Calculated properties

glassy SiMgOxNy (Si:Mg = 87:13, O:N = 57:43) | r2SCAN+rVV10 (remark: a learned potential made the glass) | density (d) 2.719 g cm⁻³ | Young's modulus E 144 GPa | mean cation coordination number 4.05 | mean bond distance 1.740 Å | per-atom formation energy -2.06 eV per atom
glassy Ga0.24Ge0.05Sb0.05Se0.66 | r2SCAN+rVV10 (remark: a learned potential made the glass) | density (d) 4.656 g cm⁻³ | Young's modulus E 26.8 GPa | mean coordination number 2.88 | mean bond distance 2.444 Å | per-atom formation energy -0.398 eV per atom
glassy Zr0.83Hf0.12Si0.05O2 | r2SCAN+rVV10 (remark: a learned potential made the glass) | density (d) 5.955 g cm⁻³ | Young's modulus E 151 GPa | mean cation coordination number 6.54 | mean bond distance 2.118 Å | per-atom formation energy -3.63 eV per atom
glassy Zr0.55Al0.36Ti0.09O1.82 | r2SCAN+rVV10 (remark: a learned potential made the glass) | density (d) 4.672 g cm⁻³ | Young's modulus E 144 GPa | mean cation coordination number 5.77 | mean bond distance 2.027 Å | per-atom formation energy -3.48 eV per atom
amorphous Sn59Al23Si18 oxide | r2SCAN+rVV10 (remark: a learned potential made the glass) | density (d) 5.138 g cm⁻³ | Young's modulus E 113 GPa | mean cation coordination number 5.21 | mean bond distance 1.948 Å | per-atom formation energy -2.23 eV per atom
amorphous Nb0.4Ta0.37Ti0.23O2.39 | r2SCAN+rVV10 (remark: a learned potential made the glass) | density (d) 5.434 g cm⁻³ | Young's modulus E 80.5 GPa | mean cation coordination number 5.61 | mean bond distance 1.951 Å | per-atom formation energy -2.99 eV per atom
glassy Ti0.71Si0.21Ge0.08O2 | r2SCAN+rVV10 (remark: a learned potential made the glass) | density (d) 3.511 g cm⁻³ | Young's modulus E 91.1 GPa | mean cation coordination number 5.00 | mean bond distance 1.857 Å | per-atom formation energy -3.08 eV per atom
glassy Ga0.53Zn0.33W0.14O1.545 | r2SCAN+rVV10 (remark: a learned potential made the glass) | density (d) 5.611 g cm⁻³ | Young's modulus E 82.7 GPa | mean cation coordination number 4.52 | mean bond distance 1.907 Å | per-atom formation energy -1.94 eV per atom
glassy Hf0.52Si0.27Al0.11Zr0.1O1.945 | r2SCAN+rVV10 (remark: a learned potential made the glass) | density (d) 6.346 g cm⁻³ | Young's modulus E 118 GPa | mean cation coordination number 5.39 | mean bond distance 1.979 Å | per-atom formation energy -3.43 eV per atom
melt-quenched amorphous Co0.83Zr0.12Hf0.05 | r2SCAN meta-GGA (remark: a learned potential made the glass) | density (d) 8.995 g cm⁻³ | mean coordination number 12.5 | mean bond distance 2.627 Å | per-atom formation energy -0.0271 eV per atom
glassy AlLaOxNy (Al:La = 74:26, O:N = 63:37) | r2SCAN+rVV10 (remark: a learned potential made the glass) | density (d) 4.310 g cm⁻³ | Young's modulus E 134 GPa | mean cation coordination number 4.83 | mean bond distance 2.097 Å | per-atom formation energy -2.60 eV per atom
glassy Hf0.78Sc0.17Si0.05O1.915 | r2SCAN+rVV10 (remark: a learned potential made the glass) | density (d) 8.302 g cm⁻³ | Young's modulus E 151 GPa | mean cation coordination number 6.19 | mean bond distance 2.090 Å | per-atom formation energy -3.70 eV per atom
amorphous Al55Ta45 oxide | a learned potential | mass per unit volume 5.327 g cm⁻³ | number of atoms per unit volume 74.26 atoms/nm³ | mean cation coordination number 4.922
glassy Si0.62Al0.33Ti0.05O1.835 | a learned potential | mass per unit volume 2.366 g cm⁻³ | number of atoms per unit volume 69.56 atoms/nm³ | mean cation coordination number 4.092
glassy SiAlOxNy (Si:Al = 52:48, O:N = 60:40) | r2SCAN+rVV10 (remark: a learned potential made the glass) | density (d) 2.956 g cm⁻³ | Young's modulus E 163 GPa | mean cation coordination number 4.18 | mean bond distance 1.767 Å | per-atom formation energy -2.24 eV per atom
glassy Hf0.69Si0.31O2 | r2SCAN+rVV10 (remark: a learned potential made the glass) | density (d) 7.110 g cm⁻³ | Young's modulus E 116 GPa | mean cation coordination number 5.57 | mean bond distance 1.994 Å | per-atom formation energy -3.46 eV per atom
glassy Sc0.49Zr0.3Hf0.21O1.755 | r2SCAN+rVV10 (remark: a learned potential made the glass) | density (d) 5.618 g cm⁻³ | Young's modulus E 133 GPa | mean cation coordination number 6.14 | mean bond distance 2.117 Å | per-atom formation energy -3.73 eV per atom
glassy As0.37Te0.17Se0.46 | r2SCAN+rVV10 (remark: a learned potential made the glass) | density (d) 4.714 g cm⁻³ | Young's modulus E 16.0 GPa | mean coordination number 2.38 | mean bond distance 2.487 Å | per-atom formation energy 0.00292 eV per atom
melt-quenched amorphous Ni–Si (80 at.% Ni and 20 at.% Si) | r2SCAN meta-GGA (remark: a learned potential made the glass) | density (d) 8.112 g cm⁻³ | mean coordination number 12.2 | mean bond distance 2.465 Å | per-atom formation energy -0.230 eV per atom
glassy SiOxNy (O:N = 50:50) | r2SCAN+rVV10 (remark: a learned potential made the glass) | density (d) 2.691 g cm⁻³ | Young's modulus E 160 GPa | mean cation coordination number 3.98 | mean bond distance 1.690 Å | per-atom formation energy -1.89 eV per atom
glassy Si0.71Ge0.29O2 | r2SCAN+rVV10 (remark: a learned potential made the glass) | density (d) 2.664 g cm⁻³ | Young's modulus E 61.1 GPa | mean cation coordination number 4.01 | mean bond distance 1.659 Å | per-atom formation energy -2.60 eV per atom
glassy La0.32Zr0.07Te0.61O1.84 | r2SCAN+rVV10 (remark: a learned potential made the glass) | density (d) 5.626 g cm⁻³ | Young's modulus E 49.8 GPa | mean cation coordination number 5.20 | mean bond distance 2.230 Å | per-atom formation energy -2.12 eV per atom
glassy ZrSrScOxNy (Zr:Sr:Sc = 76:18:6, O:N = 80:20) | r2SCAN+rVV10 (remark: a learned potential made the glass) | density (d) 5.209 g cm⁻³ | Young's modulus E 123 GPa | mean cation coordination number 6.20 | mean bond distance 2.235 Å | per-atom formation energy -3.19 eV per atom
amorphous Ge45In7Se30Te18 | r2SCAN+rVV10 (remark: a learned potential made the glass) | density (d) 5.258 g cm⁻³ | Young's modulus E 31.6 GPa | mean coordination number 3.20 | mean bond distance 2.609 Å | per-atom formation energy -0.0979 eV per atom